Computed values

FeNd3O6 in Cmc21, T/K = 300
functional: r²SCAN+U
κ_L along a in a single 100 nm grain: 2.6 W/(m K)
phonon thermal conductivity in the b direction inside one 100 nm grain: 2.3 W/(m K)
c-axis lattice thermal conductivity of a single 100 nm grain: 3.4 W/(m K)

Sr2ZnBiN in P21/m, at 300 K
functional: r²SCAN+rVV10
κ_L along a in a single 100 nm grain: 1.4 W/(m K)
phonon thermal conductivity in the b direction inside one 100 nm grain: 2.0 W/(m K)
c-axis lattice thermal conductivity of a single 100 nm grain: 0.96 W/(m K)